Computed values

1. unsupported (-111) nanosheet comprising 5 cationic layers of m-HfO2 (P21/c), each surface carrying 1 added HF per 44 Å²: r2SCAN+rVV10 (remark: not checked against measurements) surface stress along the cell's 6.69 Å edge (positive if tensile) 3.00 N/m, magnitude of the shear surface stress along the cell's 6.69 Å edge 0.86 N/m